r2SCAN+rVV10 shifted to the HSE06 gap run on K5NaI6 [C2/m] finished: refractive index at long wavelengths = 1.74, electronic permittivity = 3.04, refractive index at 589 nm = 1.78, birefringence at long wavelengths = 0.000, birefringence at 589 nm = 0.000, Abbe number = 27
r²SCAN run on Ti2WCo [P4/mmm] finished: volume = 14.6 Å³/atom
r2SCAN+U run on MgNiCl4 [Imma] finished: hole mass (along a) = 0.66 m_e, hole mass (along b) = 26 m_e
r²SCAN run on Na6CdSi2 [C2/m] finished: hole mass (along b) = 0.23 m_e, hole mass (at 7° from [101]) = 0.83 m_e, hole mass (at 2° from [10−1]) = 8.7 m_e